| Compound | Symmetry | System | Method | Remark | Quadrupole coupling eQVzz/h of ⁹¹Zr [MHz] | Field-gradient asymmetry η |
|---|---|---|---|---|---|---|
| monoclinic ZrO2 | P21/c | Cl on O's site next to a vacancy of O, charge 0, spin 1/2, on the O site with 3 Zr at a mean 2.09 Å and the O site with 3 Zr at a mean 2.09 Å, about C1 symmetry, nucleus: Zr with 6 O at 2.03 to 2.32 Å, 4.01 Å from the atom with the most spin | HSE | not checked against measurements; the sign means little, as η is near 1 | -39.1 | 0.99 |
| HfZrO4 | No. 7 | Pt_Hf, polar orthorhombic phase, Hf and Zr in alternate (001) planes, charge -3, spin 1/2, about C1 symmetry, nucleus: Zr with 7 O at 2.07 to 2.32 Å, 3.9 Å from the atom with the most spin | HSE | not checked against measurements; this charge is never the stable one; the sign means little, as η is near 1 | 23.9 | 0.93 |